- CsRbCl2 (P4/mmm): PBEsol+D3 (remark: doubtful: it includes the strain energy of another functional's geometry) formation energy referenced to the Fm-3m phases of CsCl and RbCl 12.45 meV atom⁻¹